Computed values

Compound & Symmetry & System & Theory & Remark & Result \\
\hline
Sc2Sn3 & No. 71 & - & DFT (PBEsol) & - & cell volume per atom 23.6 Å^3/atom \\
Rh7Al & Fm-3m & -2.25% biaxial strain in the (001) plane & DFT-LDA & - & density of states N(E) averaged over approximately E_F ± 0.2 eV 0.982 states/eV per atom \\
HfPtSe4 & No. 1 & - & rev-vdW-DF2 & - & total energy with respect to the C2/m-ordered phase 33.26 meV/atom; orientationally averaged effective hole mass (harmonic average) 0.618 m_0 \\
CoCl2 & No. 225 & - & DFT-LDA & not the ground state & magnetic moment 1.00 Bohr magnetons per atom \\
Co4Ga3Pb & No. 123 & - & PET-OMat-S (machine-learned potential) & - & C11 174.3 GPa; C12 109.3 GPa; C13 79.52 GPa; C33 173.2 GPa; C44 -113.1 GPa \\
Pt6CuSb & P4/mmm & P4/mmm order with 33% unlike pairs & HSE06 hybrid DFT & - & theoretical bandgap energy 0.00 eV \\
ordered MnIn0.5Al0.5 & No. 123 & - & DFT (PBEsol) & - & C12 56.13 GPa; C13 93.09 GPa; C33 157.0 GPa; C44 90.12 GPa; ν (Hill average) 0.258; longitudinal wave velocity of the polycrystalline aggregate 5.608 km/s \\
Li2NiBr5 & No. 8 & - & DFT (PBEsol) & - & theoretical density 4.007 g/cm³; mean distance to the closest neighbouring atom 2.444 Å; cell length a 9.992 Å; unit-cell parameter b 8.755 Å; c-axis length 5.258 Å; cell angle beta (conventional cell) 121.7 deg \\
TaWMo2Se8 & No. 187 & -3% biaxial strain in the (0001) plane & DFT-LDA & - & density of states N(E) averaged over approximately E_F ± 0.4 eV 0.238 states/eV per atom \\
IrO2 & No. 136 & +2.25% shear strain between [110] and [001] & HSE06 hybrid DFT & - & density of states N(E) averaged over approximately E_F ± 0.2 eV 0.378 states/eV per atom; strain energy per atom 2.082 meV/atom; stress in shear 2.839 GPa \\
RaSr2PdO5 & No. 71 & - & r2SCAN meta-GGA & - & E_form -2.26 eV atom⁻¹ \\
InGa4AlN6 & No. 143 & - & PET-OMAD-S (machine-learned potential) & - & lowest optical-branch frequency at the BZ center (negative for an imaginary mode) 123.1 cm^-1 \\